LAK on r²SCAN geometries predicts that an O atom (bonded to 3 In and 1 Zn; 3.42 Å from the defect) at an O vacancy holding two H (charge +2; as one H on metal and a hydroxyl; the missing O was bonded to 2 Ga and 1 Zn; nearest metals Ga at 1.8 Å, Zn at 2.0 Å, Ga at 2.7 Å, Zn at 3.1 Å and Zn at 3.6 Å) in low-density a-InGaZnO$_4$ (ρ = 5.24 g/cm³) (remark: such values missed their lab check; a learned potential made the glass) has a ¹⁷O NMR quadrupolar coupling parameter C_Q of 2.15 MHz.